{"formula": "Sc4O3Se2S", "sg": "C2, monoclinic", "xc": "LDA", "remark": "doubtful: it includes the strain energy of another functional's geometry", "ΔE_mix vs. R32 Sc4O3S3 and R32 Sc4O3Se3 [meV/atom]": 0.716}